First-principles data

1. intermediate in the aqueous oxidation of the Si-Ge bond of Si(GeH3)3-GeH3 (a cluster model of SiGe) by H2O2 with NH3, 3 further explicit waters, etchant at 1 mol/L, its parts already together, multistep oxidation; at this point: adduct: B3LYP-D4/C-PCM Si-Ge distance (bond to the leaving group) 2.409 Å, Si-O distance (new bond) 1.923 Å, angle between the new bond and the bond to the leaving group 86 degrees